First-principles data

We ran r2SCAN+rVV10 on the (001) facet of monoclinic Ni2PtF8 (C2/m, no. 12) (8.3 Å slab) (remark: not the ground state) and found that its largest local magnetic moment (spin contribution) is 1.735 Bohr magnetons.
We ran TM on tetragonal Rb2NaLiTe2 (P-4m2, no. 115) and found that its theoretical largest energy gap near the Fermi level is 2.224 eV and its theoretical HOMO-LUMO energy gap ΔEHL is 2.224 eV.
When Pd2NiAu (P4/mmm) is calculated with EAM (force field), the lowest Γ-point phonon frequency excluding acoustic modes (imaginary reported as negative) is 80.80 1/cm.
We ran r2SCAN-L on Bi substituting for P in MnP-type WP (Pnma) (1 in 16) (remark: doubtful: it includes the strain energy of another functional's geometry) and found that its substitution energy is 4.10 eV.
When tetragonal Ag2InSnTe4 (I-42m, no. 121) is calculated with mBEEF, the DOS within ~0.4 eV of EF is 0.270 states/eV per atom.
When Se substituting for P (site 1 of 2) in LaYIr2P2O2 (P4mm) (1 in 8) is calculated with HSE06, the DOS within ~0.4 eV of EF is 0.141 states/eV per atom.
We ran PBEsol on the (001) facet of tetragonal Mg2PdSn2 (I4_1/amd, no. 141) (4.9 Å slab) (remark: doubtful) and found that its E_vac − EF is 3.95 eV.
We ran r2SCAN+rVV10 on Fe substituting for Ni in orthorhombic nickel bismuthide (Cmcm, no. 63) (substituted fraction x = 1/12) and found that its DOS within ~0.4 eV of EF is 0.643 states/eV per atom, its spin polarisation near the Fermi level is -9.86 %, its net spin magnetisation per cell is 3.12 Bohr magnetons and its largest local magnetic moment (spin contribution) is 2.915 Bohr magnetons.
When Be substituting for Si in BaSi2 (P4332) (6.25% Be) is calculated with PBEsol (remark: doubtful: the moment doesn't fit the electron count, so bands are partly filled on this k-mesh), the net spin magnetisation per cell is 0.889 Bohr magnetons and the largest local magnetic moment (spin contribution) is 0.108 Bohr magnetons.
When Hf2WTiTe8 (C2/m) is calculated with PBEsol+DMFT, the highest long-lived on-site d-electron moment in the paramagnetic (PM) phase is 0.101 Bohr magnetons, the max. d-shell μ_inst is 1.566 Bohr magnetons and the quasiparticle mass renormalisation is 1.028.
We ran r2SCAN+rVV10 on the (010) facet of monoclinic Ga3BNAs3 (Cm, no. 8) (5.5 Å slab) (remark: doubtful: it includes the strain energy of another functional's geometry) and found that its surface energy is 0.63 J m⁻².
When the (10-10) surface of TiFeP (P-62m) (5.1 Å film) is calculated with PBEsol, the mean distance to the closest neighbouring atom is 2.341 Å, the slab thickness d between the centres of the outermost atoms is 4.088 Å and the shortest interatomic distance is 2.296 Å.
When the (10-11) surface of TiAg2 (P6/mmm) (6.7 Å film) is calculated with HISS, the E_vac − EF is 4.29 eV.
When the (001) facet of cubic Ti3Zn2N (P4_132, no. 213) (8.4 Å slab) is calculated with r2SCAN, the mean distance to the closest neighbouring atom is 2.163 Å, the slab thickness d between the centres of the outermost atoms is 7.758 Å and the shortest interatomic distance is 1.840 Å.
We ran optB88-vdW on Mg substituting for Rh in Rh (Fm-3m) (1 in 27) (remark: doubtful: it includes the strain energy of another functional's geometry) and found that its substitution energy is -0.80 eV.
When the neutral Ga vacancy in tetragonal YPt9Ga2 (P4/mmm, no. 123) (supercell size: 24 atoms) is calculated with r2SCAN+SOC, the DOS within ~0.4 eV of EF is 0.688 states/eV per atom.
When trigonal MoMnInC (P-3m1, no. 164) is calculated with PBEsol, the DOS within ~0.4 eV of EF is 0.526 states/eV per atom, the spin polarisation near the Fermi level is -26.99 % and the largest local magnetic moment (spin contribution) is 2.055 Bohr magnetons.
When an ultrathin sheet of monoclinic VTeSe4 (C2/m, no. 12) (layer count 1) is calculated with HSE06+D3(BJ), the largest local magnetic moment (spin contribution) is 1.752 Bohr magnetons.
When the (100) facet of tetragonal MnFeHfSi2 (I-4m2, no. 119) (7.4 Å slab) is calculated with PBEsol+DMFT, the highest long-lived on-site d-electron moment in the paramagnetic (PM) phase is 2.947 Bohr magnetons and the max. d-shell μ_inst is 3.212 Bohr magnetons.
When the (101) facet of tetragonal Ba4AgIn (P4/mmm, no. 123) (15.9 Å slab) is calculated with HISS (remark: doubtful: it includes the strain energy of another functional's geometry), the surface energy is 0.47 J m⁻².
When omega-phase titanium is calculated with PBEsol, the DOS within ~0.4 eV of EF is 1.148 states/eV per atom.
When the (001) facet of monoclinic KAlS2 (C2/c, no. 15) (5.1 Å slab) is calculated with PBEsol (remark: doubtful: the cells may differ in a second way, such as a distortion that only some of them made, so their differences needn't come from the stated change), the electron affinity (EA) is 2.08 eV.
When the (001) facet of perovskite YRuO3 (5.1 Å slab) is calculated with r2SCAN (remark: doubtful), the largest local magnetic moment (spin contribution) is 1.818 Bohr magnetons.
We ran r2SCAN on MgCu2SiTe4 (Pmn21) and found that its formation energy from the elements is -0.34 eV atom⁻¹.
We ran HSE06 on a film with its surfaces parallel to the (101) planes of Nb5Al3 (~11 Å thick, outermost Nb replaced by Zr) and found that its DOS within ~0.2 eV of EF is 0.606 states/eV per atom.
We ran r2SCAN+rVV10 on orthorhombic ScGeTe4 (Cmc2_1, no. 36) and found that its DOS within ~0.4 eV of EF is 0.391 states/eV per atom.
When the (10-10) surface of Rb2LiCrBr6 (P-3m1) (18.9 Å film) is calculated with PBEsol, the total magnetic moment per atom is 0.30 Bohr magnetons per atom.
When the neutral Zr vacancy (site 3 of 3) in rhombohedral Zr5P2S4 (R-3m, no. 166) (33-atom cell, chemical potentials of the pure elements) is calculated with r2SCAN+D3(BJ), the formation energy E_f is 5.77 eV.
When a neutral Se vacancy (site 1 of 2) in a sheet of HBiSe2O6 (30-atom cell) is calculated with PBEsol (remark: doubtful), the electron affinity (EA) is 4.59 eV.
We ran SG4 on the (001) facet of orthorhombic ZrCoSi (Pnma, no. 62) (10.6 Å slab) (remark: doubtful: it includes the strain energy of another functional's geometry) and found that its surface energy is 2.86 J m⁻².
We ran PBEsol on the (10-10) facet of trigonal Fe6Co5Ni (P-3m1, no. 164) (6.9 Å slab) and found that its total magnetic moment per atom is 2.17 Bohr magnetons per atom.
We ran r2SCAN on Bi substituting for Sb (8-fold site) in BaCaZnSb2 (Cmc21) (1 in 12) and found that its a-axis length is 4.666 Å, its cell parameter along the b axis is 18.36 Å, its length of lattice vector c is 7.428 Å, its ⟨dNN⟩ (dopant site, 8-fold coordination) is 3.215 Å and its volume change per atom is 0.437 %.